We ran DFT (r2SCAN) on phosphorus diffusing interstitially in HfN in Fm-3m, No. 225 (at rest P takes a site of N and pushes that atom out, at the highest saddle for diffusion in three dimensions, P next to 2 N and 2 Hf) and found that its vibrational energy ħω of P in the fixed host (lower of two modes across the path) is 40 meV and its vibrational energy ħω of P in the fixed host (higher of two modes across the path) is 91 meV. When one P atom captured by the Ni monovacancy in Ni2Si in Pnma, No. 62 (the lowest of the inequivalent Ni sites, P next to 8 Ni, one Si atom moved from its own site to a site of Ni) is calculated with DFT (r2SCAN), the vibrational energy ħω of P in the fixed host (lowest of three modes) is 33 meV, the vibrational energy ħω of P in the fixed host (middle of three modes) is 44 meV and the vibrational energy ħω of P in the fixed host (highest of three modes) is 48 meV.